Simulation summary

* Sc2SrSi3O10 (No. 11): r2SCAN shifted to the HSE06 gap real part of the refractive index for E ∥ b at 589 nm 1.72, refractive index at 589 nm in a direction 40° from the a axis 1.75, refractive index n for 589 nm light polarised at 24° to the c axis 1.76